First-principles data

the reaction NbBr5* → NbBr4* + Br* on Si-terminated NbSi2(10-12) by rev-vdW-DF2 (remark: it probably has a faster way to split) -> d(Nb–Br) at the transition state for the bond being cleaved 3.16 Å, imaginary frequency of the transition state (magnitude, rigid slab) 92 cm^-1, net Bader charge of the adsorbate at the transition state -1.19 e, ZPE correction to the forward barrier -0.01 eV